Computed values

According to rev-vdW-DF2, SiHN(C(CH3)(NCH(CH3)2))(CH(CH3)2) adsorbed on the Co(0001) surface has a shortest interfacial N–Co bond, adsorbate N to surface Co of 2.08 Å, a shortest interfacial Si–Co bond, adsorbate Si to surface Co of 2.18 Å, a shortest interfacial H–Co bond, adsorbate H to surface Co of 1.62 Å, a max. C-C bond length (adsorbate) of 1.53 Å, a r_max(C–N), adsorbate-internal bonds of 1.49 Å and a N–Si bond length in the adsorbate of 1.76 Å.